{"formula": "ordered Sn0.5Ge0.5O2", "sg": "I-4m2, No. 119", "case": "ε_[001] = +2.4%, uniaxial", "xc": "GW (G0W0@PBE)", "calculated smallest direct gap [eV]": 2.882}